GFN1-xTB (tight binding) gives monoclinic In₂GaN₃ [Cm] (-0.5% (010) biaxial strain) an energy relative to the unstrained cell of 0.364 meV/atom and a mean in-plane stress, positive in tension of -0.747 GPa.
MACE-MPA-0 (machine-learned potential) predicts that Zr2Ti3N5 [R-3m] (+3% biaxial strain in the (0001) plane) has an energy relative to the unstrained cell of 23.86 meV/atom and a mean in-plane stress, positive in tension of 11.82 GPa.
PET-MAD-S 1.6 (machine-learned potential) gives monoclinic ordered TiSi₀.₆₂₅Ge₀.₃₇₅ [P2/m] (+1.5% (001) biaxial strain) an energy relative to the unstrained cell of 3.208 meV/atom and a mean in-plane stress, positive in tension of 2.131 GPa.
r²SCAN predicts that a sheet of BiSbS3 (-1.5% uniaxial strain in its plane, at right angles to a shortest lattice vector) has an energy relative to the unstrained cell of 1.497 meV/atom and a uniaxial stress, positive in tension of -1.123 N/m.
PBE predicts that cubic Y₃TlZnP₄ [P4̄3m] (+0.8% (001) biaxial strain) has an energy relative to the unstrained cell of 0.724 meV/atom and a mean in-plane stress, positive in tension of 0.477 GPa.
MEAM (force field) gives tetragonal Fe₃CoMnNi [P4mm] (+1.2% [001]/[110] shear strain) an energy relative to the unstrained cell of 0.393 meV/atom and a shear stress of 0.904 GPa.
PBE predicts that monoclinic Au₂BiAsO₈ [C2] (+2% [100] uniaxial strain) has an energy relative to the unstrained cell of 0.742 meV/atom and a uniaxial stress, positive in tension of 0.654 GPa.
LDA gives an isolated sheet of PbO (uniaxial ΔL/L_0 = +1.5% along the in-plane direction orthogonal to a shortest lattice vector) an energy relative to the unstrained cell of -0.041 meV/atom and a uniaxial stress, positive in tension of -0.069 N/m.
PBEsol gives an isolated sheet of ordered W₀.₂₅Mo₀.₇₅O₃ (in-plane uniaxial ε = +2%, ⊥ shortest lattice translation, other dimensions kept constant) an energy relative to the unstrained cell of 3.611 meV/atom and a uniaxial stress, positive in tension of 3.903 N/m.
PBEsol gives orthorhombic ordered AlP₀.₅As₀.₂₅Sb₀.₂₅ [Pmm2] (+1.5% [001] uniaxial strain) an energy relative to the unstrained cell of 1.134 meV/atom and a uniaxial stress, positive in tension of 1.090 GPa.
GFN1-xTB (tight binding) predicts that monoclinic ordered Sn₀.₀₆₂₅Si₀.₂₅Ge₀.₆₈₇₅ [Pm] (+2% (010) biaxial strain) has an energy relative to the unstrained cell of 7.473 meV/atom and a mean in-plane stress, positive in tension of 2.465 GPa.
PBE gives monoclinic TiSiO₄ [P2] (+3% (010) biaxial strain) an energy relative to the unstrained cell of 8.821 meV/atom and a mean in-plane stress, positive in tension of 3.388 GPa.
bond-order (force field) gives tetragonal Cd₂ZnTe₃ [I4̄m2] (-2% [001] uniaxial strain) an energy relative to the unstrained cell of 1.323 meV/atom and a uniaxial stress, positive in tension of -0.655 GPa.
PBEsol gives O3-LiCoO₂ (-1.5% (112̄0) biaxial strain, out-of-plane dimension fixed) an energy relative to the unstrained cell of 4.808 meV/atom and a mean in-plane stress, positive in tension of -6.039 GPa.
MACE-MPA-0 (machine-learned potential) predicts that monoclinic InGa₅N₆ [Cm] (+2% [100] uniaxial strain) has an energy relative to the unstrained cell of 3.468 meV/atom and a uniaxial stress, positive in tension of 4.542 GPa.
PET-OMat-S (machine-learned potential) gives hexagonal HfTaFe₄ [P6₃mc] (-1.5% (0001) biaxial strain) an energy relative to the unstrained cell of 3.617 meV/atom and a mean in-plane stress, positive in tension of -2.962 GPa.
MACE-MPA-0 (machine-learned potential) gives PtSn4-type IrSn₄ (+1.5% (001) biaxial strain) an energy relative to the unstrained cell of 3.648 meV/atom and a mean in-plane stress, positive in tension of 1.605 GPa.
SevenNet-l3i5 (machine-learned potential) predicts that monoclinic HfNbTi₂O₈ [Cm] (+1.6% (100) biaxial strain) has an energy relative to the unstrained cell of 4.728 meV/atom and a mean in-plane stress, positive in tension of 3.549 GPa.
PET-OMat-S+D3(BJ) (machine-learned potential) gives orthorhombic BaTiO₃ [Amm2] (+1.5% [001] uniaxial strain) an energy relative to the unstrained cell of 1.298 meV/atom and a uniaxial stress, positive in tension of 2.038 GPa.
PBE predicts that Ga4PAsSb2 [P1] (+0.75% uniaxial strain along [100]) has an energy relative to the unstrained cell of 0.370 meV/atom and a uniaxial stress, positive in tension of 0.672 GPa.
MACE-MPA-0 (machine-learned potential) predicts that wurtzite CdS [P63mc] (+2% biaxial strain in the (0001) plane, other dimensions held) has an energy relative to the unstrained cell of 7.277 meV/atom and a mean in-plane stress, positive in tension of 2.115 GPa.
rigid-ion Morse (force field) predicts that Ba2ZrTiO6 [P4/mmm] (+1.5% biaxial strain in the (110) plane) has an energy relative to the unstrained cell of 5.440 meV/atom and a mean in-plane stress, positive in tension of 4.091 GPa.
PET-OMat-S (machine-learned potential) gives rhombohedral Zr₃CN [R3c] (+3.6% (0001) biaxial strain) an energy relative to the unstrained cell of 39.59 meV/atom and a mean in-plane stress, positive in tension of 11.44 GPa.
PBE+D3(BJ) gives orthorhombic SrH₄O₃ [Pmc2₁] (-0.8% (100) biaxial strain) an energy relative to the unstrained cell of 0.533 meV/atom and a mean in-plane stress, positive in tension of -0.654 GPa.